| Crystal | Space group | Functional | d ln μ/d ln V of the magnetic moment μ | Bulk modulus (K) [GPa] |
|---|---|---|---|---|
| Ni3Ir8 | C2/m | r2SCAN | 5.14 | 324 |
| Ca6Mg2N | Fm-3m | r2SCAN | -0.36 | 28.3 |
| PdFeOTe | P4/nmm | r2SCAN | 0.02 | 81.5 |
| Cd$_2$Eu | Imma | r2SCAN | 0.03 | 39.0 |
| Pt$_9$CrSb$_2$ | P4/mmm | r2SCAN | 0.18 | 209 |
| Sr3Fe2NbO9 | P-3m1 | r2SCAN+U | 0.11 | 169 |
| Al$_4$Fe | C2/c | r2SCAN | 3.92 | 81.9 |
| CoZr$_4$P | P4/mcc | r2SCAN | 6.70 | 128 |
| MnPd4Zn5 | P4/mmm | r2SCAN | 0.63 | 139 |
| CrZnN$_2$ | I$\bar{4}$2d | r2SCAN | 0.46 | 185 |
| Ca$_5$Ba | P$\bar{6}$2m | r2SCAN | -0.42 | 14.9 |
| CuPd$_2$Fe | I4/mmm | r2SCAN | 0.15 | 180 |
| Fe$_2$LaGeSi | I4mm | r2SCAN | 0.69 | 103 |
| Cr$_2$MnAg$_3$Se$_6$ | C2/m | r2SCAN | 0.44 | 74.0 |
| Ga$_2$Mn$_6$C | P4/mmm | r2SCAN | 0.77 | 100 |
| PdFe$_4$Cr | F$\bar{4}$3m | r2SCAN | 0.66 | 146 |
| Co$_3$Fe$_5$ | P4/mmm | r2SCAN | 0.38 | 203 |
| CrHfGe | P$\bar{6}$2m | r2SCAN | 1.71 | 133 |
| FeVO3 | P21/c | r2SCAN+U | 0.15 | 160 |
| Ag2PO4 | Fddd | r2SCAN | 0.01 | 74.9 |
| PtCu$_2$O$_5$ | C2/c | r2SCAN | -0.02 | 179 |
| Al$_4$Pt$_2$Fe | R$\bar{3}$m | r2SCAN | 1.87 | 154 |
| Pd$_2$VNb | P4/mmm | r2SCAN | 3.04 | 176 |
| NiFeYGe$_2$ | I$\bar{4}$m2 | r2SCAN | 1.09 | 116 |
| CrAs$_2$ | C2/m | r2SCAN | 2.75 | 56.6 |
| Cu3NiSe4 | I-42m | r2SCAN | 3.06 | 75.3 |
| Co$_3$MnTi$_2$ | P$\bar{3}$m1 | r2SCAN | 1.15 | 165 |
| RuLa$_6$Sb$_2$ | P$\bar{6}$2m | r2SCAN+rVV10 | 2.22 | 50.3 |
| Co$_3$B | Cmcm | r2SCAN | 1.02 | 242 |
| ScMg4Ag | P4/mmm | r2SCAN | 1.20 | 49.0 |
| YCr6Ge6 | Amm2 | r2SCAN | 1.60 | 78.1 |
| Fe$_2$CaSi$_2$ | I4/mmm | r2SCAN | 1.33 | 93.3 |